DFT results

P substituting for Mo at the coincidence interface of tetragonal MoSi2(110) with N-terminated WC-type TaN(0001), one solute atom per 0.71 nm², matched at 4:9 surface cells, rotated by 0.1°, TaN strained by 2.8% and 2.5% by RPBE (remark: not checked against measurements; an idealized interface, with no sites tried inside the TaN; the solute relaxes over 1 Å off that site) → energy of the solute at its most stable segregation site minus that on a substitutional site in bulk MoSi<sub>2</sub> -4.82 eV
Al substituting for Si at the (103)[010] symmetric tilt grain boundary in C11b MoSi2, one solute atom per 0.99 nm² by r²SCAN (remark: not checked against measurements) → energy of the solute at its most stable segregation site minus that on a substitutional site in bulk MoSi<sub>2</sub> -0.42 eV
Mn-substituted Mo site at the tetragonal MoSi<sub>2</sub>(110)–β-Si<sub>3</sub>N<sub>4</sub>(0001) coincidence-lattice interface, solute on the most open Mo site, one per 0.53 nm², 3:1 cell match, 29.9° rotation, Si<sub>3</sub>N<sub>4</sub> strain 3.1% and 2.8% by r²SCAN (remark: not checked against measurements; an idealized interface, with no sites tried inside the Si3N4) → solute segregation energy, referenced to a substitutional site in bulk MoSi<sub>2</sub> (negative values favour segregation) -1.39 eV